Computed values

[r2SCAN meta-GGA] SrOsO3 in C2/m: computed band gap Eg = 0.00 eV
[r2SCAN meta-GGA] ordered NbMo0.5W1.5CrN2 in I4mm: computed band gap Eg = 0.00 eV
[DFT (PBEsol)] ScRh3Si7 in R-3c, germanium-for-silicon substitution (Ge_Si) (8-fold site), site fraction 1/28: electronic DOS in a window of about ±0.4 eV centered on the Fermi energy = 0.223 states/eV per atom
[HSE06 hybrid DFT] LaYIrGa in Amm2, (010) facet, t_film = 6.2 Å: electron work function = 3.10 eV
[r2SCAN meta-GGA] cubic CaF2, ruthenium-for-calcium substitution (Ru_Ca), site fraction 1/8 (remark: doubtful: the run may have ended in a false, metastable or unconverged electronic or spin state): ⟨d⟩ from the doped site to its 8 NNs = 2.357 angstrom
[rev-vdW-DF2] CsTe4 in P2_1/c, neutral missing tellurium atom (V_Te) (site 2 of 4), Cs-rich environment, 40 atoms per supercell (remark: doubtful: it includes the strain energy of another functional's geometry): defect formation enthalpy ΔHf = 0.18 eV
[DFT-LDA] RuNi2Al3 in P4/mmm, (101) facet, t_film = 11.2 Å (remark: doubtful: it includes the strain energy of another functional's geometry): surface energy γ = 2.71 J/m^2
[rMS-RPBEl] GdCrO3 in Pnma, (100) facet, t_film = 11.0 Å (remark: not the ground state): largest atomic spin magnetic moment = 6.836 μ_B
[r2SCAN+rVV10] ordered ZrSnS3.5Se0.5 in Pm, 2D sheet, 1L nanosheet: E_vac − E_CBM = 6.19 eV
[r2SCAN meta-GGA] Ti5SiCN3 in Imm2 (remark: doubtful: the cell and its end members may not have kept one structure): mixing enthalpy with respect to Immm Ti5C2N3 and Immm Ti5Si2N3 = 178.7 meV atom⁻¹
[HSE03] ZrNbFe2As2 in Pmn2_1: computed band gap Eg = 0.00 eV
[DFT (PBEsol)] CdIn2O4 in I4_1/amd, silicon-for-oxygen substitution (Si_O), site fraction 1/16 (remark: doubtful: the moment doesn't fit the electron count, so bands are partly filled on this k-mesh): computed max. energy gap near EF = 0.790 eV, computed highest occupied to lowest unoccupied eigenvalue gap = 0.000 eV
[HSE06 hybrid DFT] Ta4GaTe3SeS4 in R3m: ΔHf = -0.87 eV/atom
[HSE06 hybrid DFT] RaSrCdSb2 in Cmc21, (010) surface, 9.4 Å film: mean distance to the closest neighbouring atom = 3.111 angstrom, extent of the slab's atomic coordinates along the surface normal = 7.218 angstrom, minimum interatomic distance = 2.856 angstrom
[r2SCAN+D3(BJ)] SrSc2O4 in Cmcm: computed max. energy gap near EF = 3.310 eV, computed highest occupied to lowest unoccupied eigenvalue gap = 3.310 eV
[HSE06 hybrid DFT] BaPtPdIn2 in P4/nmm, (100) facet, t_film = 9.5 Å (remark: doubtful: it includes the strain energy of another functional's geometry): surface energy γ = 0.70 J/m^2